Calculated properties

crystal	case	functional	remark	result
intermediate in the aqueous cleavage of the Ge-H bond of GeH(SiH3)(OH)-H (a cluster model of SiGe) by HF	3 further explicit waters, etchant at 1 mol/L, associative path; at this point: adduct	ωB97M-V/SMD//B3LYP-D4	-	Ge-H Wiberg bond order (bond to the leaving group) 0.94; intrinsic atomic orbital charge on the central Ge 0.67 e; intrinsic atomic orbital charge on the leaving H -0.09 e; Ge-F Wiberg bond order (new bond) 0.46
transition state in the aqueous oxidation of the Ge-H bond of GeH3-H by H2O2	3 further explicit waters, etchant at 1 mol/L, one-step oxidation; at this point: Ge-O forms, H-O forms, Ge-H breaks, O-O breaks and 4 H transfers	ωB97M-V/SMD//B3LYP-D4	probably too high, as this functional overestimates saddles with a long O-O bond	Ge-H Wiberg bond order (bond to the leaving group) 0.56; intrinsic atomic orbital charge on the central Ge 0.49 e; intrinsic atomic orbital charge on the leaving H 0.06 e; Ge-O Wiberg bond order (forming bond) 0.14